F3 Fe1 Na4 O2 (space group R3̄m, No. 166); r²SCAN+U; density 3.49 g/cm³; energy above competing phases 16 meV/atom
Rb2ZnCo2S4 (space group P42/nnm); r²SCAN; density 3.87 g/cm³; energy above competing phases 46 meV/atom; cohesive energy 3.59 eV/atom